compound  system  method  remark  result
alpha-cristobalite SiO₂(101) with 4.9 surface hydroxyls per nm² present as single silanols  reaction O-H* + Ru(PhEt)(Et-chd) → O-Ru(Et-chd)(PhEt·H)* (Ru(PhEt)(Et-chd) = (1-ethyl-1,4-cyclohexadiene)(ethylbenzene)ruthenium), 1.63 nm² of surface per supercell  r2SCAN+rVV10  -  d_TS(H–C) of the bond formed in the reaction 1.34 Å; d_TS(Ru–O) of the bond formed in the reaction 2.34 Å; O–H separation at the saddle point for the bond that breaks 1.29 Å; lower limit of the transition-state imaginary frequency 1157 1/cm
clean (110) surface of molybdenum  reaction C2F3O* + H2 → C2HF3O + H* at a full inhibitor layer of CF3COOH (bound by CF3COOH → C2OF3* + O* + ½ H2; 3.9 per nm²), 1.54 nm² of surface per supercell  r2SCAN+rVV10  -  d_TS(H–C) of the bond formed in the reaction 1.69 Å; interatomic H–H distance at the TS for a bond that breaks 1.02 Å; shorter of the two scissile oxygen–molybdenum bond distances at the transition state 2.18 Å; longer of the two scissile O–Mo bond lengths in the TS geometry 2.79 Å; C-Mo interatomic distance at the TS geometry (min. of 3 bonds broken in the reaction) 2.25 Å; longest carbon–molybdenum distance in the transition state among the 3 such bonds broken in the reaction 2.38 Å
a-Al₂O₃ at 7.2 OH nm⁻² with surface-bound O-Co(C₅H₅)* from the CoCp2 + O-H* ligand-exchange step with cyclopentadiene elimination  reaction Co(C5H5)* + H2 → CoH* + CpH, 1.11 nm² of surface per supercell  r2SCAN+rVV10  one patch of a glass that a learned potential made; the precursor's own reaction is doubtful; the reference surface isn't in its lowest form; the reference surface relaxed to a lower form; the slab has a lower form; the surface rearranged as it relaxed  d_TS(H–C) of the bond formed in the reaction 1.50 Å; d_TS(Co–H) of the bond formed in the reaction 1.47 Å; interatomic H–H distance at the TS for a bond that breaks 1.92 Å; Co-C interatomic distance at the TS geometry (min. of 5 bonds broken in the reaction) 2.02 Å; longest cobalt–carbon distance in the transition state among the 5 such bonds broken in the reaction 2.12 Å; lower limit of the transition-state imaginary frequency 651 1/cm
wurtzite CoO(0001) with 5.7 bridging OH per nm² (a model of cobalt's native oxide), carrying the product of O-H* + RuCpEt(CO)2 → O-RuEt(CO)2* + CpH  reaction RuEt(CO)2* + H2 → RuH(CO)2* + C2H6, 1.40 nm² of surface per supercell  r2SCAN+rVV10  -  d_TS(H–C) of the bond formed in the reaction 1.67 Å; d_TS(Ru–H) of the bond formed in the reaction 1.66 Å; interatomic H–H distance at the TS for a bond that breaks 1.10 Å; Ru–C separation at the saddle point for the bond that breaks 2.26 Å; lower limit of the transition-state imaginary frequency 915 1/cm; ZPE correction to E_TS (reference: separated reactants) 0.11 eV
bare TiN(100)  reaction C6H9* + H2 → BuCCH + H* at a full inhibitor layer of 1-hexyne (bound by BuCCH → C6H9* + ½ H2; 5.6 per nm²), 1.78 nm² cell  r2SCAN+rVV10  -  d_TS(H–C) of the bond formed in the reaction 1.34 Å; interatomic H–H distance at the TS for a bond that breaks 1.03 Å; C–Ti separation at the saddle point for the bond that breaks 2.23 Å; lower limit of the transition-state imaginary frequency 863 1/cm; ZPE correction to E_TS (reference: separated reactants) 0.06 eV
amorphous InGaZnO₄ with 6.9×10¹⁴ OH/cm²  reaction O-H* + RuCp2 → O-Ru(C5H5)* + CpH (RuCp2 = bis(cyclopentadienyl)ruthenium), 1.16 nm² of surface per supercell  r2SCAN+rVV10  one patch of a glass that a learned potential made; the slab has a lower form  d_TS(H–C) of the bond formed in the reaction 1.15 Å; d_TS(Ru–O) of the bond formed in the reaction 2.84 Å; O–H separation at the saddle point for the bond that breaks 1.71 Å; lower limit of the transition-state imaginary frequency 279 1/cm
bare W(110)  reaction C7H18NSi* + H2O → SiMe3(NEt2) + OH* at a full inhibitor layer of (diethylamino)trimethylsilane (bound by SiMe3(NEt2) → SiC7H18N* + ½ H2; 2.0 per nm²), 1.48 nm² cell  r2SCAN+rVV10  -  d_TS(H–C) of the bond formed in the reaction 1.66 Å; O–H separation at the saddle point for the bond that breaks 1.02 Å; C-W interatomic distance at the TS geometry (min. of 3 bonds broken in the reaction) 2.35 Å; longest carbon–tungsten distance in the transition state among the 3 such bonds broken in the reaction 3.95 Å; N–W separation at the saddle point for the bond that breaks 2.88 Å; lower limit of the transition-state imaginary frequency 146 1/cm
amorphous HfO2 with 6.7 OH per nm²  reaction O-H* + Y(MeCp)3 → O-Y(MeCp)2* + MeCpH (Y(MeCp)3 = tris(methylcyclopentadienyl)yttrium), 1.19 nm² cell  r2SCAN+rVV10  one patch of a glass that a learned potential made  d_TS(H–C) of the bond formed in the reaction 1.35 Å; d_TS(Y–O) of the bond formed in the reaction 2.20 Å; O–H separation at the saddle point for the bond that breaks 1.29 Å; Y-C interatomic distance at the TS geometry (min. of 5 bonds broken in the reaction) 2.70 Å; longest yttrium–carbon distance in the transition state among the 5 such bonds broken in the reaction 3.83 Å; lower limit of the transition-state imaginary frequency 971 1/cm
OH-terminated disordered RuO₂ layer on Ru(0001) at 3.8 OH/nm², modelling native ruthenium oxide  reaction O-H* + HfCp(OMe)3 → O-Hf(OMe)3* + CpH (HfCp(OMe)3 = (cyclopentadienyl)trimethoxohafnium), 1.57 nm² of surface per supercell  r2SCAN+rVV10  one patch of a glass that a learned potential made  d_TS(H–C) of the bond formed in the reaction 1.20 Å; d_TS(Hf–O) of the bond formed in the reaction 1.96 Å; O–H separation at the saddle point for the bond that breaks 1.44 Å; lower limit of the transition-state imaginary frequency 283 1/cm